Crystal	Symmetry	System	Functional	Remark	Result
β-silicon nitride	P63/m	nitrogen interstitial (N_{i}), charge +2, spin 1/2, about Cs symmetry, nucleus: Si with 4 N at 1.67 to 1.74 Å, 1.74 Å from the atom with the most spin	DD-PBE0 on HSE06 geometries	-	Voronoi atomic spin population ρ -0.002 electrons
diamond cubic Si	Fd-3m	Zn on Si's site next to Zn on Si's site, charge 0, spin 1, about D3d symmetry, nucleus: Si with 4 Si at 2.35 to 2.36 Å, 3.8 Å from the atom with the most spin, mean of 12 alike	HSE	the ground state is unsure; probably depends on the cell's size	Voronoi atomic spin population ρ 0.018 electrons; s-orbital spin population in the atom's PAW sphere 0.001 electrons; spin-up minus spin-down p occupation in the atom's PAW sphere 0.009 electrons; N_d↑ − N_d↓ in the atom's PAW sphere 0.001 electrons
zinc-blende SiGe	F-43m	C on Si's site next to a vacancy of Si, an ordered alloy, charge -1, spin 1/2, about Cs symmetry, nucleus: Si with 4 Ge at 2.39 to 2.50 Å, 4.29 Å from the atom with the most spin, mean of 2 alike	HSE	the ground state is unsure; may be spin-contaminated	Voronoi atomic spin population ρ -0.026 electrons; s-orbital spin population in the atom's PAW sphere -0.001 electrons; spin-up minus spin-down p occupation in the atom's PAW sphere -0.006 electrons; N_d↑ − N_d↓ in the atom's PAW sphere -0.001 electrons
wurtzite ZnO	P63mc	N on O's site next to a vacancy of Zn, charge 0, spin 1/2, about C1 symmetry, nucleus: Zn with 3 O at 1.96 to 1.99 Å and 1 N at 1.99 Å, 1.99 Å from the atom with the most spin	PBEsol on HSE06 geometries	this charge is never the stable one	Voronoi atomic spin population ρ 0.018 electrons
m-hafnia	-	oxygen–hydrogen complex (O_{i}–H_{i}), charge 0, spin 1/2, about C1 symmetry, nucleus: Hf with 8 O at 2.04 to 2.30 Å, 2.18 Å from the atom with the most spin	DD-PBE0 on HSE06 geometries	this charge is never the stable one	Voronoi atomic spin population ρ -0.008 electrons
4H-silicon carbide	-	vacancy–silicon complex (V_{C}–Si_{C}), 4H polytype, charge +1, spin 1/2, on the quasi-cubic site of C and the quasi-cubic site of C, about C1 symmetry, nucleus: Si with 4 Si at 2.16 to 2.21 Å, part of the defect, 3.5 Å from the atom with the most spin	HSE	-	Voronoi atomic spin population ρ 0.020 electrons; s-orbital spin population in the atom's PAW sphere 0.001 electrons; spin-up minus spin-down p occupation in the atom's PAW sphere 0.012 electrons
cubic Y2O3	Ia-3	N on O's site, charge +3, spin 1, about C1 symmetry, nucleus: Y with 5 O at 2.15 to 2.30 Å and 1 N at 2.72 Å, 2.72 Å from the atom with the most spin	PBEsol on HSE06 geometries	this charge is never the stable one	Voronoi atomic spin population ρ 0.013 electrons
quartz (silicon dioxide)	P3221	magnesium–boron complex (Mg_{Si}–B_{Si}), charge 0, spin 1/2, about C1 symmetry, nucleus: Si with 4 O at 1.56 to 1.64 Å, 4.0 Å from the atom with the most spin	r2SCAN on HSE06 geometries	-	Voronoi atomic spin population ρ 0.000 electrons
IGZO	P2/m	substitutional selenium impurity at the oxygen site (Se_{O}), Ga and Zn ordered in rows, charge +1, spin 1/2, on the O site with 2 Ga and 2 Zn at a mean 2.03 Å, about Cs symmetry, nucleus: Se with 2 Ga at 2.33 Å and 2 Zn at 2.35 to 2.51 Å, part of the defect and with the most spin	DD-PBE0 on HSE06 geometries	this charge is never the stable one	Voronoi atomic spin population ρ 0.559 electrons
sinoite (disilicon dinitride oxide)	-	substitutional titanium impurity at the silicon site (Ti_{Si}), charge -1, spin 1/2, about C1 symmetry, nucleus: Si with 1 O at 1.63 Å and 3 N at 1.67 to 1.74 Å, 3.01 Å from the atom with the most spin	HSE	-	Voronoi atomic spin population ρ 0.009 electrons; s-orbital spin population in the atom's PAW sphere 0.003 electrons; spin-up minus spin-down p occupation in the atom's PAW sphere 0.003 electrons; N_d↑ − N_d↓ in the atom's PAW sphere 0.001 electrons
zinc-blende gallium(III) arsenide	F-43m	carbon at an interstitial site (C_{i}), charge +1, spin 1/2, about C2v symmetry, nucleus: Ga with 1 C at 1.90 Å and 2 As at 2.36 Å, 1.9 Å from the atom with the most spin	DD-PBE0 on HSE06 geometries	-	Voronoi atomic spin population ρ -0.001 electrons
ordered Hf0.5Zr0.5O2	Pc	substitutional copper impurity at the hafnium site (Cu_{Hf}), polar orthorhombic phase, Hf and Zr in alternate (001) planes, charge +2, spin 3/2, about C1 symmetry, nucleus: Cu with 4 O at 1.80 to 1.87 Å, part of the defect, 2.78 Å from the atom with the most spin	r2SCAN on HSE06 geometries	a lower, rearranged state exists	Voronoi atomic spin population ρ 0.009 electrons
monoclinic zirconium dioxide	-	vacancy–fluorine complex (V_{O}–F_{O}), charge 0, spin 1/2, on the O site with 4 Zr at a mean 2.21 Å and the O site with 3 Zr at a mean 2.09 Å, about C1 symmetry, nucleus: Zr with 6 O at 2.06 to 2.26 Å, 3.34 Å from the atom with the most spin	DD-PBE0 on HSE06 geometries	-	Voronoi atomic spin population ρ 0.079 electrons
wurtzite GaN	P63mc	Si on Ga's site next to a vacancy of Ga, charge 0, spin 1, about C1 symmetry, nucleus: Si with 4 N at 1.70 to 1.80 Å, part of the defect, 5.15 Å from the atom with the most spin	r2SCAN on HSE06 geometries	the ground state is unsure	Voronoi atomic spin population ρ 0.000 electrons
bixbyite In2O3	Ia-3	Sc on In's site, charge +1, spin 1/2, on the In site with 6 O at a mean 2.19 Å, about C1 symmetry, nucleus: Sc with 6 O at 2.06 to 2.21 Å, part of the defect, 2.19 Å from the atom with the most spin	r2SCAN on HSE06 geometries	-	Voronoi atomic spin population ρ -0.012 electrons